When the (110) surface of ZrGeTe4 [Cmc21] (3.8 Å film) is calculated with r2SCAN meta-GGA, the VBM depth below vacuum is 5.23 eV. We ran rev-vdW-DF2 on TiSeTe [P3m1] and found that its average volume per atom is 25.0 Å3/atom. When an aluminum dopant on a ruthenium site in rutile-type ruthenium dioxide (substituted fraction x = 1/8) is calculated with DFT (PBEsol), the density of states within about 0.4 eV of the Fermi energy is 0.653 states/eV per atom. We ran DFT (PBEsol) on Ti2N2O (110) [Cmc21] (20.5 Å thick) and found that its specific surface energy is 1.21 J/m2.